DFT results

Crystal, Space group, Case, Functional, Remark, Result
a-SiO2 with 4.1 OH/nm², -, "reaction O-H* + (O)2WCl3* → (O)3WCl2* + HCl (later ligand exchange; following O-H* + WCl5 → O-WCl4* + HCl and then O-H* + O-WCl4* → (O)2WCl3* + HCl; the grafted W is bonded to two O of the surface), slab model with a 1.45 nm² lateral cell", transition-state theory on RPBE//r2SCAN+rVV10, r2SCAN+rVV10 missed its lab check on barriers; may be largely strain; one patch of a glass that a learned potential made, log10 of the rate constant of crossing the barrier in s⁻¹ (100 °C) -4.6; log10 of the rate constant of crossing the barrier in s⁻¹ (200 °C) -1.0; log10 of the rate constant of crossing the barrier in s⁻¹ (300 °C) 1.3; log10 of the rate constant of crossing the barrier in s⁻¹ (400 °C) 2.9
Si, "Fd-3m, cubic", "interstitial silver atom at a 30° Shockley partial dislocation, Burgers vector 1/6⟨112⟩, line along ⟨110⟩, glide plane (111), core structure: glide set, with its core atoms paired along the line, one defect per 15.4 Å of line", HSE06 on r2SCAN geometries, the same calculation in r2SCAN missed its lab check, "binding energy to the dislocation (positive if they attract, charge +1) 1.33 eV"
a-HfO2 (6.7 OH/nm²), -, "reaction O-H* + HfI4 → O-HfI3* + HI at a full inhibitor layer of (dimethylamino)trimethylsilane (bound by SiMe3(NMe2) + H* → SiC3H9* + C2H7N; 2.5 per nm²), less one molecule per cell,, 1.19 nm² of surface per supercell", optB88-vdW//r2SCAN+rVV10, not checked against measurements; one patch of a glass that a learned potential made, reaction energy (from the separated reactants to the adsorbed products) -1.95 eV; reaction energy (from the separated reactants to the separated products) -1.45 eV
reduced-density amorphous InGaZnO4 (ρ = 5.24 g cm⁻³), -, "O atom (bonded to 1 In, 1 Ga and 1 Zn; 3.91 Å from the defect) at interstitial H (charge +1; as a hydroxyl; nearest metals In at 2.6 Å, Zn at 2.7 Å, Zn at 2.7 Å, Zn at 2.7 Å and Ga at 3.3 Å)", HSE06 on r2SCAN geometries, such values missed their lab check; a learned potential made the glass, quadrupole coupling C_Q of ¹⁷O 3.90 MHz
bare Ru(0001), -, "surface Ru atom (bonded to 9 Ru, and to Se of the adsorbate; level with the adsorbate-free surface's top heavy atom) beside intact adsorbed H2Se, coverage 0.99 per nm²", PBEsol ΔSCF on r2SCAN+rVV10 geometries, "its lab check passed, but had no case like this; at best metastable, as a reacted form is lower", "core-level Ru 3d5/2 binding energy (from the Fermi level, calibrated to one measured line) 279.74 eV; core-level Ru 3d5/2 binding-energy shift (relative to the substrate's own line) -0.25 eV"
"amorphous WO3 slab with a surface OH density of 4.1 per nm², modeling the native oxide on tungsten", -, "reaction [C4H12NSi]H* + MoCl5 → [C4H12NSi]MoCl4* + HCl at a full inhibitor layer of bis(dimethylamino)dimethylsilane (bound by SiMe2(NMe2)2 + 2 H* → SiC4H13N* + C2H7N; 2.0 per nm²), 1.46 nm² surface unit cell, gas-phase pressure of 10 Pa", transition-state theory on rev-vdW-DF2//r2SCAN+rVV10, "not checked against measurements; a product has no bond to the surface, and might desorb; one patch of a glass that a learned potential made; other bonds change too; the reference layer relaxed to a lower form; with estimated vibrations", "log10 of the net rate per site in s⁻¹, ignoring competing reactions (250 °C) 2.7; log10 of the net rate per site in s⁻¹, ignoring competing reactions (400 °C) 2.1; log10 of the net rate per site in s⁻¹, ignoring competing reactions (550 °C) 1.7"
Ag-doped Σ3 (112)[1-10] symmetric tilt grain boundary in bcc Mo, -, 0.73 nm² per solute atom, RPBE, only its sign in r2SCAN was checked against measurements, Rice-Wang change in the work of separation per solute atom (negative if embrittling) (solute left where the cleavage finds it) -1.53 eV
"GaN(10-10), with one F on each top Ga and one H on each top N", -, "band of the antisymmetric Ga-N stretch of NH bonded to three Ga (mixed with the skeletal bend at NH bonded to three Ga; skeletal bend at Ga bonded to F and three N; 11 modes per cell), 1.0 nm² cell", PBEsol, "less sure, as it couples to atoms that were held", harmonic wavenumber (intensity-weighted mean) 575 cm-1
clean β-Si3N4(0001) slab, -, "surface N atom (bonded to 2 Si, and to C of the adsorbate; 0.4 Å below the adsorbate-free surface's top heavy atom) beside intact adsorbed CO, surface coverage 0.67 nm⁻²", HSE06 ΔSCF on r2SCAN+rVV10 geometries, "its lab check passed, but had no case like this; the surface is metastable, as it has a lower form; less sure, as electrons probably drifted into a level that the hole pulls down", "core-level N 1s binding energy (from the vacuum level of the adsorbate-free surface, calibrated to one measured line) 404.47 eV; core-level N 1s binding-energy shift (relative to the substrate's own line) 1.82 eV"
Ta(NH3)F(ads) → Ta(NH3)(ads) + F(ads) on ε-TaN(10-11) (N termination), -, -, harmonic transition-state theory on optB88-vdW//rev-vdW-DF2, the same calculation in rev-vdW-DF2 missed its lab check on barriers, "log10 of the forward rate constant in s⁻¹ (200 °C) 1.8; log10 of the forward rate constant in s⁻¹ (300 °C) 3.7; log10 of the forward rate constant in s⁻¹ (400 °C) 5.0; log10 of the backward rate constant in s⁻¹ (300 °C, per site at unit coverages) 5.4"
dissociation of SnCl(NH2)2 into Sn(NH2)2 and Cl in the gas phase, -, -, CCSD(T)//ωB97X-D3(BJ), not checked against measurements, bond dissociation energy at 0 K 2.00 eV